Computed values

compound  system  method  remark  adsorption energy for molecular (undissociated) adsorption, negative if favourable [eV]
bare TiN(100) surface  MoO2Cl2 adsorbed on a full inhibitor layer of ethanol (bound by EtOH → C2H5O* + ½ H2; 6.7 per nm²), 1.78 nm² supercell  r²SCAN+rVV10  not checked against measurements; its electronic state is in doubt; the adsorbed precursor is ionized, so this holds only at about one per cell  -0.67
pristine Ru(0001)  tetrakis(ethylmethylamido)hafnium adsorbed on a full inhibitor layer of acetic acid (bound by AcOH → C2H3O2* + ½ H2; 7.6 per nm²), less one molecule per cell,, 1.57 nm² supercell  rev-vdW-DF2//r²SCAN+rVV10  not checked against measurements  -0.60
beta-Si3N4 (0001) with 6.0 OH and 6.0 NH groups per nm²  trichloro(cyclopentadienyl)hafnium adsorbed, 1.50 nm² supercell  ωB97M-V//r²SCAN+rVV10  not checked against measurements; includes a surface proton's move; the slab has a lower form  -1.33
amorphous SiO2 with 4.1 OH/nm²  H2 adsorbed on a full inhibitor layer of butylphosphonic acid (bound by BuPO3H2 + OH* → PC4H10O3* + H2O; 3.4 per nm²), 1.45 nm² supercell  r²SCAN+rVV10  this method missed its lab check on layers' densities and losses; one patch of a glass that a learned potential made; the slab has a lower form  -0.11